Calculated properties

At the r²SCAN+rVV10 level, InAsSe [C2/m] shows an E_exf of 16.8 meV/Å^2.